First-principles data

Calculations on SnAsS$_{3}$ (R$\bar{3}$) with rev-vdW-DF2 yield an E$_{f}$ of -0.23 eV/atom.